Computed values

HSE06 ΔSCF on r2SCAN geometries run on 4H-SiC, complex of vanadium on the silicon site and beryllium on the silicon site, 4H polytype, charge -1, on the Si site with 4 C at 1.88 to 1.89 Å and the Si site with 4 C at 1.89 to 1.90 Å, atom: V with 4 C at 1.83 to 1.99 Å, part of the defect (remark: such values missed their lab check, which had only other elements) finished: core-level V 2p binding-energy shift relative to vanadium (V, not a vacancy) on Si's site at charge +1 = -1.06 eV